Computed values

Ru growth on Ru(0001) by thermal ALD, half-cycle A: RuH2(PF3)4, half-cycle B: O2, doses: 10 Pa for 2 s then 100 Pa for 10 s, with 5 s purges by a mean-field microkinetic model on rev-vdW-DF2 (worse than guessing on published processes) (remark: this model missed its lab check; unlimited, CVD-like growth from an endless supply of gas, with solid RuO2 favoured) → net Ru growth per cycle (100 °C) 0.31 atoms/nm²